DFT results

Within r²SCAN+rVV10, cation-codoped polar orthorhombic HfO2 containing Ba (6.25% of cation sites) and Mo (6.25% of cation sites) (zero pressure, one Hf28Ba2Mo2O64 SQS) is found to have a mean bond length of O of 2.110 Å.